Computed values

Si(100) (2×1) surface with two H per dimer, one on each dimer atom, reaction Si-H* + SiH2(NEt2)2 → Si-SiH2(NEt2)* + HNEt2 (ligand exchange on a hydrogen-ended surface), A = 1.18 nm² per surface cell; HSE06-D3(BJ)//r²SCAN+rVV10 (remark: not checked against measurements); pre-reaction adsorption energy, negative when bound: -0.79 eV; reaction energy ΔE, separated reactants → separated products: -0.12 eV; reaction energy ΔE, separated reactants → separated products, at the most favorable site found: -0.16 eV
H-covered Ge(110) surface, apart from the reacting sites, reaction Ge2H6(g) → GeH3* + GeH3* (dissociative adsorption) at two bonded surface atoms (bare Ge and bare Ge), A = 1.36 nm² per surface cell; RPBE//r²SCAN+rVV10 (remark: not checked against measurements); pre-reaction adsorption energy, negative when bound: 0.22 eV; energy of reaction from isolated reactants to product, at the best site identified: -0.79 eV
alpha-cristobalite SiO2 (101) surface, single silanol coverage 4.9 /nm², reaction O-BCl2* + NH3 → O-BCl(NH2)* + HCl (co-reactant's ligand exchange; following O-H* + BCl3 → O-BCl2* + HCl; the grafted B is bonded to one O of the surface), A = 1.63 nm² per surface cell; RPBE//r²SCAN+rVV10 (remark: not checked against measurements); pre-reaction adsorption energy, negative when bound: -0.96 eV; reaction energy ΔE, separated reactants → separated products, at the most favorable site found: -0.37 eV
2×1-reconstructed Si0.5Ge0.5(100) surface, one F per dimer atom, etch step (*Ge)2(*SiF)GeF + HF(g) → (*Ge)(*SiF)GeF2 + *GeH (HF breaking the Ge-Ge back bond), surface area of 1.22 nm² per cell; rev-vdW-DF2//r²SCAN+rVV10 (remark: not checked against measurements; one random arrangement of the alloy); binding energy of the reactant on the surface before reaction (negative if bound): -0.49 eV; product energy with respect to the separated reactants: 0.14 eV
4H-SiC(0001), with one OH on each top Si atom, reaction O-H* + SiMe3(NMe2) → O-SiMe3* + HNMe2 (first ligand exchange), A = 0.98 nm² per surface cell; ωB97M-V//r²SCAN+rVV10 (remark: not checked against measurements; on the hexagonally stacked one of this polytype's two terraces); pre-reaction adsorption energy, negative when bound: -0.65 eV; reaction energy ΔE, separated reactants → separated products: -0.51 eV; energy of the adsorbed products relative to the separated reactants, before desorption: -1.12 eV; ΔE_des of the gaseous product: 0.61 eV
clean amorphous HfO2 surface, etch step HF(g) → F (on 1 Hf) + H (on 1 O) (HF splitting its H-F bond, starting over Hf and O), surface area of 1.19 nm² per cell; r²SCAN+rVV10 (remark: not checked against measurements; one patch of a glass that a learned potential made); binding energy of the reactant on the surface before reaction (negative if bound): -0.55 eV; product energy with respect to the separated reactants: -2.48 eV